Computed values

r2SCAN meta-GGA gives the palladium platinum antimonide Pd3Pt4Sb [I4/mmm] a PDOS(EF) of palladium 4d orbitals per eV per atom of Pd of 1.25, a PDOS(EF) of platinum 5d orbitals per eV per atom of Pt of 1.04, a PDOS(EF) of antimony 5s orbitals per eV per atom of Sb of 0.17 and a PDOS(EF) of antimony 5p orbitals per eV per atom of Sb of 0.15.

r2SCAN shifted to the HSE06 gap gives F3Ge [R-3] a refractive index at 589 nm (E ⊥ c) of 1.62 and a c-axis refractive index at 589 nm of 1.63.

r2SCAN+rVV10 predicts that Br2Cl4Cs2Ge [I4/mmm] has an energy above hull (E_hull) of 4 meV atom⁻¹, an energy of cohesion of 3.13 eV per atom and a ρ of 3.88 g/cm^3.

r2SCAN meta-GGA predicts that the calcium copper gallium germanide Ca2Cu4GaGe3 [P-4m2] has a width of the energy range where the principal components of Re ε differ in sign of 0.00 eV and an avg. Im ε_inter for λ from 800 to 2500 nm of 26.